Simulation summary

Formula & Case & Theory & Electronic energy of the S = 3/2 state relative to the S = 1/2 state [eV] \\
\hline
gaseous PdF(hfac)⁺ & doublet, cation of: fluoro(hexafluoroacetylacetonato)palladium & PBE0-D3(BJ)//ωB97X-D3(BJ) & 0.39 \\